First-principles data

With GGA-PBEsol, we obtain for a (100)-oriented surface of In₆PSb₅ (C2/m, no. 12) (slab thickness = 12.9 Å) a near-Fermi-level density of states (DOS, window half-width ≈ 0.2 eV) of 0.533 states/eV per atom.